Computed values

Task: estimate the r²SCAN result for interstitial H near the interface of SiO2 on Si(001) under 1.5% biaxial tension (8.2 Å into the Si from interface 1, bonded to 2 Si at charge +1, bonded to 1 Si at charge -1) (remark: one site in one model; the same calculation in HSE06 missed its lab check).
Answer: transition level above valence band of Si (+1/-1) 0.47 eV